Co3 Rh1 (space group #221)
functional: DFT-r2SCAN
heat of formation: -0.02 eV per atom

Ge2 Hf1 Mo1 (space group #166)
functional: DFT-HSE06
heat of formation: -0.06 eV per atom